Computed values

corundum-type Ga2O3, substitutional manganese impurity at the gallium site (Mn_{Ga}), q = +1, 3 unpaired spins / r2SCAN / off-center displacement of Mn: 0.12 Å